Simulation summary

B3LYP-D4/C-PCM gives the wet-etch step in which HF in water breaks the Si-N bond of the SiBN cluster model Si(NH2)3-NHBH2 (3 further explicit waters, etchant at 1 mol/L, associative path) (remark: this method missed its lab check; probably overstates the barrier, as another protonated group would leave first; ωB97M-V's Si-N barriers are far below those from measured etch rates) an increase in Gibbs energy at 25 °C across the pair of points setting the barrier in ωB97M-V of 109.7 kJ mol⁻¹.